Simulation summary

PBE0 gives trigonal NaKCl2 in P-3m1, trigonal (-0.75% biaxial strain in the (0001) plane) a calculated smallest direct gap of 7.011 eV.